Computed values

1. thermal ALD of Ru on Ru(10-11) from Ru(cymene)(chd), then NH3, doses: 10 Pa for 2 s then 100 Pa for 10 s, with 5 s purges, chd: 1,3-cyclohexadiene, cymene: p-cymene: a mean-field microkinetic model on rev-vdW-DF2 (worse than guessing on published processes) (remark: this model missed its lab check; the model has no sink for the precursor's carbon, so any that stays limits growth; no growth of Ru, with solid C favoured; that may be false, as this functional puts deposition too far uphill) net Ru gain per ALD cycle at a substrate temperature of 100 °C 0.00 atoms/nm², net Ru gain per ALD cycle at a substrate temperature of 200 °C 0.00 atoms/nm², net Ru gain per ALD cycle at a substrate temperature of 300 °C 0.015 atoms/nm²